Simulation summary

compound & symmetry & method & calculated E$_{gap}$ [eV] \\
\hline
Al$_3$Cu$_3$MoNb & #99 & AM05 & 0.0 \\
Ge$_7$O$_{16}$Si & #1 & DFT-HSE06 & 5.4 \\